Computed values

| compound | system | functional | remark | result |
|---|---|---|---|---|
| the gas-phase dissociation SbCl3(py) → SbCl2(py) + Cl | py: pyridine | ωB97M-V//ωB97X-D3(BJ) | not checked against measurements | BDE at 0 K 3.45 eV |
| a Si dangling bond (backed by three Si) near the interface of HfO2 on Si(001) | 0.6 Å into the Si from interface 1, the upper (001) face of Si against HfO2, total charge 0, reaction: Si-H + H2O → Si-OH + H2 | HISS + transition-state theory with a kT/h prefactor | one path at one site in one model; an end point may not be fully relaxed; not checked against measurements | log10 of the ZPE-corrected forward rate constant in s⁻¹ at 125 °C -11.6; log10 of the ZPE-corrected forward rate constant in s⁻¹ at 400 °C -1.4; decadic logarithm of the ZPVE-corrected rate constant of the reverse reaction in s⁻¹ at 125 °C -10.1; decadic logarithm of the ZPVE-corrected rate constant of the reverse reaction in s⁻¹ at 400 °C -0.5 |
| Ge-centred dangling bond with Si₂Ge back-bonds near the SiO₂/Si₀.₅Ge₀.₅(001) interface with Si₀.₅Ge₀.₅ at its own relaxed lattice constant | 0.5 Å into the Si0.5Ge0.5 from interface 2, total charge 0, reaction: Ge-H + HCl → Ge-Cl + H2 | r²SCAN + harmonic transition-state theory | one path at one site in one model; only H's modes are counted; no tunnelling; not checked against measurements | hydrogen-to-deuterium isotope effect on the backward reaction rate at 125 °C 2.2; hydrogen-to-deuterium isotope effect on the backward reaction rate at 400 °C 2.0 |
| 4H-carborundum | Al–Be complex (Al_Si–Be_Si), 4H polytype, charge -1, spin 1, on the hexagonal site of Si and the hexagonal site of Si, about C1 symmetry, nucleus: Si with 4 C at 1.86 to 1.90 Å, 1.86 Å from the atom with the most spin | HSE06 | the ground state is unsure | Voronoi spin population of the atom 0.006 electrons; integrated s spin density inside the atomic PAW sphere -0.003 electrons; l = 1 component of the spin population in the atom's PAW sphere -0.005 electrons; d-projected spin magnetization within the atom's PAW sphere 0.010 electrons |
| gaseous TeMe(SH) | name: methyl(sulfanyl)tellurium | G0W0@ωB97X-D3(BJ)//ωB97X-D3(BJ) | - | ionization energy of occupied level 1, counted from the highest, degenerate levels grouped 8.2 eV |
| H transfer to the surface (SiH₃N(CH₃)₂* → SiH₂N(CH₃)₂* + H*) on the Si-terminated (112) slab of tetragonal MoSi₂ with a preadsorbed Cl layer of 8.1 atoms nm⁻² | slab area 1.24 × 10⁻¹⁴ cm² per cell | harmonic transition-state theory on RPBE//rev-vdW-DF2 | the surface itself rearranges; the layer has a lower arrangement that the search missed; the saddle has no imaginary mode on a rigid slab; may include a further rebuilding of the surface; may be too fast, as any rise to the separated fragments isn't counted; the reactant is unbound in this method, so this means little | log10(k_f/s⁻¹) at 200 °C -9.4; log10(k_f/s⁻¹) at 300 °C -5.8; log10(k_f/s⁻¹) at 400 °C -3.2 |
| H₃PO₄-induced Ti–N bond rupture in the oxidized titanium nitride surface model Ti(OH)₃-NH₂ under aqueous conditions | pathway with the entering group first bound to the metal, at 1 M etchant with 3 more explicit waters | ωB97M-V/SMD//B3LYP-D4 | this method missed its lab check; the metal has fewer neighbors than in many solids, so may react far more easily than its film; the metal may hold too few waters; ωB97M-V's barriers on metals are below measured ones | gas-phase electronic contribution to the activation free energy at 25 °C 59.7 kJ mol⁻¹; continuum solvation component of the Gibbs free energy barrier at 25 °C -12.4 kJ mol⁻¹; vibrational zero-point term in the activation Gibbs energy at T = 25 °C -1.6 kJ mol⁻¹; thermal enthalpy part of the Gibbs energy barrier at 25 °C 0.9 kJ mol⁻¹; −TΔ‡S (25 °C) -2.9 kJ mol⁻¹ |
| amorphous Ga-Zn oxide (Ga:Zn = 1:2) | O atom (bonded to 1 Ga and 3 Zn at 1.86 to 2.11 Å), defect-free, quenched sample 5 | r²SCAN with semicore states | such values missed their lab check; a learned potential made the glass; the sign means little, as η is near 1 | electric quadrupole coupling constant C_Q of the O-17 nucleus -2.19 MHz |
| CH₃CCHC(CH₂)O on Al-terminated Ni₂Al₃(101̄1) | - | rev-vdW-DF2 | - | q_Bader(ads) -3.13 e; ΔΦ upon adsorption (1 adsorbate per 1.21 nm²) -0.23 eV; harmonic ν_max of the adsorbate 3056 1/cm |
| Al₂O₃ layer on the (001) surface of silicon | O atom (bonded to 3 Al at 1.73 to 2.03 Å; 3.3 Å from the defect's centre; 2.5 Å into the amorphous Al2O3 from the interface) at a Si dangling bond (backed by two Si and one O) (charge -1; 0.6 Å into the Si from the interface) in a stack | r²SCAN ΔSCF on HSE06 geometries | atoms' shifts narrowly missed their lab check; one small model of the interface | defect-induced shift in the O 1s binding energy of the same atom -0.35 eV |
| clean β-Si₃N₄(0001) slab | Si atom (in Cl4Si2; bonded to 3 Cl and Si, and to N of the surface) of reacted Si2Cl6 (split into Cl4Si2 (on N and Si) and 2 × Cl (on Si)), adsorbed at a surface density of 0.67 × 10¹⁴ per cm² | HSE06 ΔSCF on r²SCAN+rVV10 geometries | not checked against measurements; the surface is metastable, as it has a lower form; other products may be lower | ΔE_B(Si 2p3/2) relative to Si coordinated by 3 Cl and one Si in Si₂Cl₆ gas -0.68 eV |
| (110) ZnF₂ surface | top Zn atom (originally bonded to 5 F) carrying 1 OH (the surface has 1 F fewer), periodic surface cell, 1.65 nm² in area | r²SCAN+rVV10 | - | q_Bader(Zn) 1.49 e; total Bader charge on the ligands -0.61 e; outward displacement of the Zn atom 0.02 Å; shortest bond length between the Zn atom and the surface 1.97 Å; number of bonds anchoring the zinc atom to the surface that remain 4 |